Computed values

CuAu-ordered GaAlAs2 in P-4m2, Au on Al's site, an ordered alloy
functional: HSE06
zero-phonon transition energy for hole capture by the q = -2 defect: 0.98 eV
lattice relaxation energy for hole capture by the -2 charge state: 0.11 eV
average phonon energy ⟨ħω⟩ for hole trapping at a defect of charge -2: 31 meV
HR factor S, lower limit (h⁺ capture, charge state -2): 3.6
classical energy barrier for hole capture by multiphonon emission at charge -2: 1.69 eV
PL peak position for radiative hole capture by the -2 charge state: 0.87 eV

a-InGaZnO4 at a low density of 5.53 g/cm³, O atom (of a hydroxyl; neighbours Ga at 1.94 Å (which has 4 O), Zn at 1.98 Å (4 O); H at 1.000 Å; 1.0 Å from the defect) at interstitial H (charge -1; as a hydroxyl; nearest metals Ga at 2.3 Å, Zn at 2.4 Å, Zn at 2.7 Å, Ga at 2.8 Å and In at 2.9 Å)
functional: HSE06 ΔSCF on r2SCAN geometries
remark: a learned potential made the glass; metals trap two of the electrons, and in HSE06 such forms are almost never as stable as charge +1; without the cell's charged background, about 0.2 eV higher per unit of positive charge
O 1s core-level shift (CLS) from the mean O binding energy in the pristine film: 1.10 eV

rhombohedral (R3m) InGaZnO4 in which 6.25% of the Ga is replaced by Ta ([Ta] = 7.7×10²⁰ cm⁻³), periodically doped crystal, Ga and Zn segregated by layer, neutral dopants, cell held at the pristine r2SCAN size and shape, no spin-orbit interaction
functional: TASK on r2SCAN geometries
remark: not checked against measurements
mean energy of the second-lowest Ta d level in the conduction band (above the valence band edge): 4.30 eV
bottom of the second-lowest Ta d level in the conduction band (above the valence band edge): 4.27 eV
top of the second-lowest Ta d level in the conduction band (above the valence band edge): 4.35 eV
filling of the second-lowest Ta d level in the conduction band: 0.0 %
share on Ta of the second-lowest Ta d level in the conduction band: 68 %

aqueous oxidation of the Si-H bond of Si(SiH3)(CH3)(OH)-H (a cluster model of silicon with carbon) by HO2⁻, stepwise oxidative pathway, 1 M etchant, 3 added explicit waters
functional: DLPNO-CCSD(T)/CBS//B3LYP-D4 plus ωB97M-V/SMD solvation
remark: this method missed its lab check; no saddle was found, so a constrained structure stands in for it
free energy of the Si–O bond-forming transition state TS1 relative to the isolated reactants at 25 °C: 32.2 kJ mol⁻¹

gaseous SnCl4(py), name: tetrachloro(pyridine)tin
functional: ωB97M-V//ωB97X-D3(BJ)
remark: not checked against measurements; DFT may falsely share the charge between the ion's pieces
adiabatic ionization potential (cation consists of loosely bound fragments): 9.41 eV

gas-phase dissociation ZnMe2(NMe3) → ZnMe2 + NMe3
functional: ωB97M-V//ωB97X-D3(BJ)
remark: not checked against measurements
bond dissociation energy D_0: 0.40 eV

TiN in Fm-3m, Pd migration by the vacancy mechanism, on N's site, paired with a vacancy of N
functional: RPBE on r2SCAN geometries
remark: not checked against measurements
vacancy–solute binding energy, positive for attraction: 0.04 eV

an O vacancy near the interface of amorphous Y2O3 on amorphous SiO2, 0.7 Å into the amorphous Y2O3 from interface 1, total charge +1, reaction: H in the O vacancy → the vacancy + H on a nearby anion
functional: HISS
remark: one path at one site in one model; not checked against measurements
forward barrier height: 2.96 eV

clean (0001) facet of Ru, reaction Ru(C6H6)(chd) → C12H13Ru* + H* (by C-H scission; Ru(C6H6)(chd) = (benzene)(1,3-cyclohexadiene)ruthenium) at a full inhibitor layer of bis(dimethylamino)dimethylsilane (bound by SiMe2(NMe2)2 → SiC6H17N2* + ½ H2; 1.9 per nm²), less one molecule per cell,, 1.57 nm² supercell
functional: rev-vdW-DF2//r2SCAN+rVV10
remark: not checked against measurements
reaction energy with the products still adsorbed, referenced to the separated reactants: -2.04 eV

the gas-phase ion-pair formation e⁻ + BMeCl → BMe⁺ + Cl⁻ + e⁻
functional: B2GP-PLYP-D3(BJ)//ωB97X-D3(BJ)
remark: not checked against measurements
0 K thermochemical threshold energy: 9.22 eV

gas-phase reaction BCl2(NEt2) → BHCl2 + EtN=CHMe
functional: transition-state theory on r2SCAN-D4//PBE0-D3(BJ)
remark: not checked against measurements
log10(k∞/s⁻¹) at 200 °C: -12.8
log10(k∞/s⁻¹) at 300 °C: -8.2
log10(k∞/s⁻¹) at 400 °C: -4.9

[CoF(OH)(H2O)4](aq), octahedral, spin multiplicity 4
functional: ωB97M-V/SMD//B3LYP-D4 with no outer waters
E_HOMO: -9.133 eV
orbital energy of the possibly diffuse LUMO: 0.582 eV
continuum-model energy of solvation: -173.5 kJ mol⁻¹
magnitude of the dipole moment: 5.31 D

Si-C bond-breaking step in wet etching of low-k SiCOH (modeled by the SiF3-CH3 cluster) by aqueous OH⁻, 6 additional explicit H₂O, etchant at 1 mol L⁻¹, associative reaction path
functional: LC-ωPBE-D3(BJ)/SMD//B3LYP-D4
remark: this method missed its lab check
Δ‡G at 25 °C (greatest increase from the reactants or any preceding local minimum): 135.8 kJ mol⁻¹
log10 k (Eyring, per bond, k in s⁻¹, 25 °C, 1 M etchant): -11.0

single Cr atom on freestanding monolayer 1H-WS2 with one W and three adjacent S atoms removed from the upper face
functional: r2SCAN+rVV10
remark: not checked against measurements; leaving the opening costs more
crossing barrier from the upper face to the lower face, with the landed adatom as initial state: 0.18 eV
through-layer migration barrier for an atom landing on the lower face, relative to its landing site: 0.06 eV

tetragonal tungsten disilicide (WSi2) in I4/mmm, #139, tungsten-site cobalt (CoW)
functional: PBEsol on r2SCAN geometries
remark: not checked against measurements; may not be converged with the cell's size; the lone guest isn't fully relaxed
E_sol(Co), μ_Co = E_bulk(Co), μ_W = E_bulk(W): 1.53 eV

hexagonal TaZn2 in P63/mmc, #194, structure optimized with r2SCAN
functional: HSE06
vF (Fermi-surface average): 5.04 ×10⁵ m/s

a-TiO2 (4.1 OH/nm²), reaction [C4H11O3P]* + Ru(tmm)(CO)3 → [C4H11O3P]Ru(tmm)(CO)2* + CO (Ru(tmm)(CO)3 = tricarbonyl(trimethylenemethane)ruthenium) at a full inhibitor layer of butylphosphonic acid (bound by BuPO3H2 + OH* → PC4H10O3* + H2O; 3.4 per nm²), lateral cell area 1.46 nm², under 10 Pa of gas
functional: transition-state theory on rev-vdW-DF2//r2SCAN+rVV10
remark: not checked against measurements; one patch of a glass that a learned potential made; the separated products may be too high; with estimated vibrations
Arrhenius-form activation energy for release of the gaseous product from the surface at 250 °C: 0.18 eV
log10 of the desorption rate constant of the gaseous product in s⁻¹ at 250 °C: 12.6

amorphous Si2N2O with 1.7 NH2, 3.4 OH and 3.4 NH per nm², reaction O-H* + BCl3 → O-BCl2* + HCl, 1.18 nm² cell
functional: ωB97M-V//r2SCAN+rVV10
remark: r2SCAN+rVV10 missed its lab check on barriers; a lower path may exist; a proton moves first, over the path's highest saddle; its edge-sharing tetrahedra may be unusually reactive; one patch of a glass that a learned potential made; the slab has a lower form
transition-state energy (relative to the separated reactants, after a proton's move): -1.28 eV
transition-state energy of a proton's move on adsorption (relative to the separated reactants): -0.86 eV

C impurity at the coincidence interface of (111)-oriented Cu and (0001)-oriented Ti, solute coverage 1 atom per 0.66 nm², 4:3 coincidence cell, 30° rotation, Ti strained -0.6% and -0.6%
functional: GGA-PBEsol
remark: the same calculation in r2SCAN missed its lab check; an idealized interface, with no sites tried inside the Ti; a lower, rearranged form isn't counted; the conductor would break within itself first
Rice-Wang embrittlement energy per solute atom, signed negative for embrittlers and positive for cohesion enhancers, solute ending up on the Ti fracture surface: -0.95 eV

atomistic model 3 of SiO2 on the basal planes of 4H-SiC, Si atom (bonded to 4 C at 1.85 to 1.90 Å; 1.8 Å from the defect's centre; 1.3 Å into the 4H-SiC from the interface at the C face (000-1) of 4H-SiC) at a C dangling bond (backed by three Si) (charge 0; spin moment 1 μB; 0.9 Å into the 4H-SiC from the interface at the C face (000-1) of 4H-SiC) in a stack
functional: r2SCAN ΔSCF on HSE06 geometries
remark: atoms' shifts narrowly missed their lab check; one small model of the interface; the mean of any spin-split line; the frozen core made Si's shifts 12% too large in test molecules
Si 2p CLS vs. the same atom with the defect absent: -0.08 eV

an NbOI2-type monolayer of NbOCl2, at +2% strain along the metal-oxygen chain axis with the other axis held, uniform polarization reversal at fixed lattice, s is the path length over all atoms
functional: r2SCAN+rVV10
remark: not checked against measurements
energy relative to the start at s = 0.07 Å: 6.7 meV per 8-atom cell
energy relative to the start at s = 0.13 Å: 40.2 meV per 8-atom cell
energy relative to the start at s = 0.22 Å: 82.8 meV per 8-atom cell
energy relative to the start at s = 0.31 Å: 39.6 meV per 8-atom cell
energy relative to the start at s = 0.4 Å: 17.3 meV per 8-atom cell

a-HfO2 (6.7 OH/nm²), reaction O-[C3H9Si]* + HfCp2Me2 → O-Hf(C5H5)2Me* + [C3H9Si]Me (HfCp2Me2 = bis(cyclopentadienyl)dimethylhafnium) at a full inhibitor layer of (dimethylamino)trimethylsilane (bound by SiMe3(NMe2) + H* → SiC3H9* + C2H7N; 2.5 per nm²), lateral cell area 1.19 nm², under 10 Pa of gas
functional: transition-state theory on optB88-vdW//r2SCAN+rVV10
remark: not checked against measurements; from a constrained structure, not a true saddle; one patch of a glass that a learned potential made; the final products' energy is unknown; with estimated vibrations
log₁₀ of the net reaction rate per surface site (s⁻¹) at 150 °C, side reactions ignored: -36.1
log₁₀ of the net reaction rate per surface site (s⁻¹) at 250 °C, side reactions ignored: -29.7
log₁₀ of the net reaction rate per surface site (s⁻¹) at 350 °C, side reactions ignored: -25.3

low quartz (silica), oxygen-site selenium (SeO), charge +1, spin 1/2, about C1 symmetry, nucleus: Se with 2 Si at 2.28 to 2.30 Å, part of the defect and with the most spin
functional: r2SCAN on HSE06 geometries
atomic spin population (Voronoi partitioning): 0.784 electrons

gaseous Co(CO)2, name: dicarbonylcobalt
functional: PBE0-D3(BJ)//ωB97X-D3(BJ)
remark: not checked against measurements; the double hybrid and the other functionals disagree
electron affinity at the fixed neutral geometry: 0.71 eV